We ran PBEsol on TiPO4 [Cmcm] (+1% biaxial strain in the (010) plane, other dimensions held) and found that its strain energy is 1.811 meV per atom and its half-trace of the in-plane stress tensor (compression negative) is 3.175 GPa.